Simulation summary

compound & symmetry & system & method & remark & hole mass (harmonic mean over directions) [m_e] \\
\hline
ScGe$_2$NbO$_8$ & I$\bar{4}$ & +2% axial strain in the [001] direction & DFT-PBE & doubtful & 1.540 \\